We ran r²SCAN+rVV10 on P4mm BaTiO3(110) deposited on R-3m Ba3V2O8(01-12) and found that its work of interfacial separation is 1.21 J/m2, its minimum interfacial distance is 2.30 Å and its interfacial dipole is 0.453 eV.

When Pnma Ni3B(001) deposited on R-3m MgCN2(01-12) is calculated with r²SCAN+rVV10, the minimum interfacial distance is 2.00 Å and the interfacial dipole is 1.62 eV.